Simulation summary

We ran RPBE//rev-vdW-DF2 on the bond scission of adsorbed CCC(C)O that gives CCCC* and O* on ruthenium (10-11) and found that its reaction barrier measured from the adsorbed reactant is 1.58 eV.